Computed values

When the reaction Ir(CH2CHCHCH2)(Cp)* + O* → Ir(Cp)* + CH2CHCH(CH2)O* on Ir(100) is calculated with r²SCAN+rVV10//rev-vdW-DF2 (remark: this method puts whole depositions too far uphill), the reaction energy (each species adsorbed separately) is -4.00 eV.

When the reaction cyclo[C(O)CCH2CHCHCHCHCH]* → cyclo[C(O)CCH2CHCHCCHCH]* + H* on Rh(100) is calculated with RPBE//rev-vdW-DF2 (remark: not checked against measurements), the reaction energy (each species adsorbed separately) is -0.10 eV.